| Formula | System | Theory | Remark | Result |
|---|---|---|---|---|
| amorphous Al2O3 with 7.2 OH per nm² | reaction [C2H2N3]H* + MoCl5 → [C2H2N3]MoCl4* + HCl at a full inhibitor layer of 1,2,4-triazole (bound by triazole + OH* → C2H2N3* + H2O; 2.7 per nm²), 1.11 nm² cell, gas at 10 Pa | transition-state theory on HSE06-D3(BJ)//r²SCAN+rVV10 | not checked against measurements; one patch of a glass that a learned potential made; the slab has a lower form; with estimated vibrations | log10 of the site-normalized net reaction rate in s⁻¹ at 250 °C, with competing channels neglected -15.6; log10 of the site-normalized net reaction rate in s⁻¹ at 400 °C, with competing channels neglected -9.9; log10 of the site-normalized net reaction rate in s⁻¹ at 550 °C, with competing channels neglected -8.1 |
| methylated a-SiO2 (SiOCH model) with 2.8 Si-CH3 and 1.4 OH per nm² | reaction O-[C3H9Si]* + CoCp2 → O-Co(C5H5)* + [C3H9Si]C5H5 (CoCp2 = bis(cyclopentadienyl)cobalt) at a full inhibitor layer of (dimethylamino)trimethylsilane (bound by SiMe3(NMe2) + H* → SiC3H9* + C2H7N; 0.7 per nm²), 1.45 nm² cell, gas at 10 Pa | transition-state theory on r²SCAN+rVV10 | not checked against measurements; a higher saddle may lie on the way; from a constrained structure, not a true saddle; its electronic state is in doubt; one patch of a glass that a learned potential made; the slab may have a lower form; with estimated vibrations | log10 of the site-normalized net reaction rate in s⁻¹ at 150 °C, with competing channels neglected -28.0; log10 of the site-normalized net reaction rate in s⁻¹ at 250 °C, with competing channels neglected -22.7; log10 of the site-normalized net reaction rate in s⁻¹ at 350 °C, with competing channels neglected -19.1 |
| amorphous Si3N4 with surface densities of 4.3 NH2 and 4.3 NH per nm² | reaction N-H* + Ru(EtCp)2 → N-Ru(EtCp)* + EtCpH (Ru(EtCp)2 = bis(ethylcyclopentadienyl)ruthenium) at a full inhibitor layer of methanesulfonic acid (bound by MeSO3H + NH2* → CH3SO3* + NH3; 3.4 per nm²), less one molecule per cell,, 1.16 nm² cell, gas at 10 Pa | transition-state theory on rev-vdW-DF2//r²SCAN+rVV10 | not checked against measurements; a spectator ligand has slipped on or left its metal; an unconfirmed saddle; its edge-sharing tetrahedra may be unusually reactive; one patch of a glass that a learned potential made; the separated products may be too high; the slab has a lower form; with estimated vibrations | log10 of the site-normalized net reaction rate in s⁻¹ at 150 °C, with competing channels neglected -31.2; log10 of the site-normalized net reaction rate in s⁻¹ at 250 °C, with competing channels neglected -25.5; log10 of the site-normalized net reaction rate in s⁻¹ at 350 °C, with competing channels neglected -21.6 |
| pristine Ru(0001) | reaction HfCp(NMe2)3 → Hf(C5H5)(NMe2)2* + NMe2* (HfCp(NMe2)3 = (cyclopentadienyl)tris(dimethylamido)hafnium) at a full inhibitor layer of N,N-dimethylaniline (bound by PhNMe2 → C8H10N* + ½ H2; 1.9 per nm²), 1.57 nm² cell, gas at 10 Pa | transition-state theory on rev-vdW-DF2//r²SCAN+rVV10 | not checked against measurements; from a constrained structure, not a true saddle; the final products' energy is unknown; the inhibitors move aside, over an unknown barrier; with estimated vibrations | log10 of the site-normalized net reaction rate in s⁻¹ at 150 °C, with competing channels neglected -34.5; log10 of the site-normalized net reaction rate in s⁻¹ at 250 °C, with competing channels neglected -29.3; log10 of the site-normalized net reaction rate in s⁻¹ at 350 °C, with competing channels neglected -25.7 |
| bare W(110) | reaction Ru(tmm)(CO)3 → Ru(tmm)(CO)2* + CO* (Ru(tmm)(CO)3 = tricarbonyl(trimethylenemethane)ruthenium) at a full inhibitor layer of (dimethylamino)trimethylsilane (bound by SiMe3(NMe2) → SiC5H14N* + ½ H2; 2.0 per nm²), 1.48 nm² cell, gas at 10 Pa | transition-state theory on rev-vdW-DF2//r²SCAN+rVV10 | not checked against measurements; from a constrained structure, not a true saddle; the inhibitors move aside, over an unknown barrier; the rate leaves out the wait in a deeper state, so may be far too fast; the top may be a constrained point on the way into the layer; with estimated vibrations | log10 of the site-normalized net reaction rate in s⁻¹ at 150 °C, with competing channels neglected -18.8; log10 of the site-normalized net reaction rate in s⁻¹ at 250 °C, with competing channels neglected -15.5; log10 of the site-normalized net reaction rate in s⁻¹ at 350 °C, with competing channels neglected -13.3 |
| amorphous HfO2 with 6.7 OH/nm² | reaction O-H* + HfCp(OMe)3 → O-Hf(OMe)3* + CpH (HfCp(OMe)3 = (cyclopentadienyl)trimethoxohafnium) at a full inhibitor layer of bis(dimethylamino)dimethylsilane (bound by SiMe2(NMe2)2 + H* → SiC4H12N* + C2H7N; 1.7 per nm²), 1.19 nm² cell, gas at 10 Pa | transition-state theory on HSE06-D3(BJ)//r²SCAN+rVV10 | not checked against measurements; one patch of a glass that a learned potential made; with estimated vibrations | log10 of the site-normalized net reaction rate in s⁻¹ at 150 °C, with competing channels neglected -10.3; log10 of the site-normalized net reaction rate in s⁻¹ at 250 °C, with competing channels neglected -9.8; log10 of the site-normalized net reaction rate in s⁻¹ at 350 °C, with competing channels neglected -9.5 |
| pristine TiN(100) | reaction MoCl5 → MoCl4* + Cl* at a full inhibitor layer of ethanol (bound by EtOH → C2H5O* + ½ H2; 6.7 per nm²), less one molecule per cell,, 1.78 nm² cell, gas at 10 Pa | transition-state theory on r²SCAN+rVV10 | not checked against measurements; a product has no bond to the surface, and might desorb; from a constrained structure, not a true saddle; its electronic state is in doubt; the product can fall back, so it assumes a further step that takes 1 s; with estimated vibrations | log10 of the site-normalized net reaction rate in s⁻¹ at 250 °C, with competing channels neglected -8.2; log10 of the site-normalized net reaction rate in s⁻¹ at 400 °C, with competing channels neglected -6.3; log10 of the site-normalized net reaction rate in s⁻¹ at 550 °C, with competing channels neglected -5.0 |
| hydroxylated m-ZrO2(-111) surface (4.5 bridging OH/nm²) | reaction Ru(tmm)(CO)3 → Ru(tmm)(CO)2* + CO (Ru(tmm)(CO)3 = tricarbonyl(trimethylenemethane)ruthenium) at a full inhibitor layer of trimethoxy(propyl)silane (bound by Si(nPr)(OMe)3 + H* → SiC5H13O2* + CH4O; 2.3 per nm²), less one molecule per cell,, 1.33 nm² cell, gas at 10 Pa | transition-state theory on ωB97M-V//r²SCAN+rVV10 | not checked against measurements; with estimated vibrations | log10 of the site-normalized net reaction rate in s⁻¹ at 150 °C, with competing channels neglected -8.6; log10 of the site-normalized net reaction rate in s⁻¹ at 250 °C, with competing channels neglected -6.0; log10 of the site-normalized net reaction rate in s⁻¹ at 350 °C, with competing channels neglected -5.1 |
| pristine Mo(110) | reaction OctSH → C8H17S* + H* (by S-H scission; OctSH = 1-octanethiol), 1.54 nm² cell, gas at 10 Pa | transition-state theory on r²SCAN+rVV10 | this method missed its lab check on sticking probabilities; an upper limit; no saddle was found | log10 of the site-normalized net reaction rate in s⁻¹ at 150 °C, with competing channels neglected 4.3; log10 of the site-normalized net reaction rate in s⁻¹ at 250 °C, with competing channels neglected 4.3; log10 of the site-normalized net reaction rate in s⁻¹ at 350 °C, with competing channels neglected 4.2; log10 of the site-normalized net reaction rate in s⁻¹ at 450 °C, with competing channels neglected 4.2 |